First-principles data

Crystal; Symmetry; System; Functional; Remark; Result; experiment
ZrSSe; P3m1; 2D form, 2 layers; HSE06@PBE; -; calculated minimum direct band gap 2.324 eV; -
ordered Hf0.75Zr0.25O2; P-42m; Y atom occupying a Zr lattice site, 1 in 4; PBEsol; -; energy of substitution 2.3 eV; -
TiO2; Pnma; (001)-oriented surface, 4.5 Å film; PBEsol; -; E_vac − E_CBM 4.2 eV; TiO2 (rutile, P42/mnm): electron affinity = 4 eV
NaCl-type BaSe; -; (001)-oriented surface, 6.6 Å film; PBEsol; -; E_vac − E_CBM 2.2 eV; BaSe (cubic, Fm-3m): electron affinity = 0.95 eV (298 K)
TiTaNbC3; P3m1; neutral Ti vacancy defect, 24-atom cell, from the pure elements; optB86b-vdW; doubtful: it includes the strain energy of another functional's geometry; E_form 6.6 eV; -
ordered MgS0.5Se0.5; C2/m; P atom occupying a S lattice site, under -2.4% of biaxial strain in the (11-20) plane ({110} on the underlying cubic axes), 1 in 9; PBEsol; -; "length of lattice vector a 6.354 Å; unit cell dimension b 3.842 Å; unit-cell edge length c 6.357 Å; average of the 6 shortest interatomic distances from the doping site 2.609 Å; per-atom volume change ΔV/V_0 0.801 %"; -
Pb2SnCd2S5; R3m; (11-20)-oriented surface, 6.0 Å film; PBEsol; -; "average nearest-neighbour interatomic distance 2.559 Å; film thickness (nucleus to nucleus) 4.128 Å; shortest nearest-neighbor distance 2.396 Å"; -
InGaSe2; P63mc; sheet, 2 layers; optB88-vdW; doubtful; ionization potential 5.6 eV; -
BiSb3Se3Te3; Cm; neutral Bi-on-Se antisite defect (next to 3 Bi and 3 Sb), 30-atom cell; PBE+D3(BJ); doubtful; "total spin moment m_s of the cell 0.178 μ_B; largest atomic spin magnetic moment 0.019 μ_B"; -
Zn4TeS2Se; Pm; -; PBEsol; -; mean atomic volume 22 Å3/atom; -
BN; P-6m2; 2D form, 3 layers; r2SCAN; -; ionization potential 6.0 eV; -
Sc4InN5; I4/mmm; -; PET-OMat-S+D3(BJ) (machine-learned potential); -; E_form -1.7 eV/atom; -
BiSbTe3; Cm; 2D form, 2 layers; HSE06@PBE; -; calculated minimum direct band gap 0.730 eV; -
TaMoS2Se2; P-6m2; neutral Se-on-Mo antisite defect, 24-atom cell, from the pure elements; PBE+D3(BJ); -; E_form 4.8 eV; -
LiAlH4; Cmm2; neutral Al vacancy, under +0.75% of biaxial strain in the (110) plane, 48-atom cell; r2SCAN; -; "total spin moment m_s of the cell 3 μ_B; largest atomic spin magnetic moment 0.255 μ_B"; -
Nb3Cl8; P-3m1; 2D form, 1 layer; PBE+D3(BJ); -; "average nearest-neighbour interatomic distance 2.476 Å; height difference Δz between the highest and lowest atoms 3.480 Å; length of lattice vector a 6.719 Å"; -
VW2Ge2Si4; Fmmm; (010)-oriented surface, 15.9 Å film; PBE; -; average DOS within approximately ±0.2 eV of the Fermi level 0.544 states/eV per atom; -
wolframite-type MnMoO4; P2/c; vanadium atom occupying a Mo lattice site, 1 in 4; PBEsol+U; doubtful; "total spin moment m_s of the cell 0.121 μ_B; largest atomic spin magnetic moment 4.149 μ_B"; -
ordered Sn0.125Ge0.625Si0.25; P3m1; neutral Ge vacancy defect (site 4 of 5), 32-atom cell, from the pure elements; PBEsol; doubtful: it includes the strain energy of another functional's geometry; E_form 2.4 eV; -
SrSnP; P4/nmm; (100)-oriented surface, 4.3 Å film; MACE-MPA-0 (machine-learned potential); -; specific surface energy 0.6 J/m^2; -
InGaSbBi; R3m; -; PBEsol; -; lowest zone-center optical phonon frequency (negative if imaginary) 29.95 1/cm; -
BaSrTiMnO6; Pmmm; -; MACE-MPA-0 (machine-learned potential); -; bulk modulus B_0 146 GPa; -
MgZnSc4S8; F-43m; -; r2SCAN; -; electron effective mass 0.40 mₑ; -
BiSb; R3m; (11-20)-oriented surface, 6.7 Å film; PBEsol; -; calculated energy gap 0.2 eV; -
ordered Ga0.5Al0.5Bi; P1; -; PBE0; doubtful: the k-mesh, or the interpolation on it, may be too coarse; "calculated widest band gap in the vicinity of the Fermi level 0.554 eV; calculated highest occupied to lowest unoccupied eigenvalue gap 0.554 eV"; -
NaAlGe; P4/nmm; Bi substituting for Ge, 1 in 8; r2SCAN; -; average DOS within approximately ±0.4 eV of the Fermi level 0.126 states/eV per atom; -
Sn2GeZnO4; Pm; 2D form, 1 layer; rVV10; -; cleavage energy E_cl 0.4 J/m^2; -
In5AlAs2Sb4; P3m1; Si atom occupying a Sb lattice site (site 3 of 4), 1 in 16; AM05; doubtful: it includes the strain energy of another functional's geometry; energy of substitution 0.9 eV; -
TaNbO5; Pmc21; -; PBE; -; E_form -2.7 eV/atom; -
IrAuAg2; Pmm2; -; PBE; -; average DOS within approximately ±0.4 eV of the Fermi level 0.671 states/eV per atom; -
HfSSe; C2/m; -; r2SCAN+D3(BJ); -; mean layer spacing 6.064 Å; -
low cristobalite (SiO2); -; Sn atom occupying a Si lattice site, 1 in 8; PET-OMat-S (machine-learned potential); -; energy of substitution 4.7 eV; -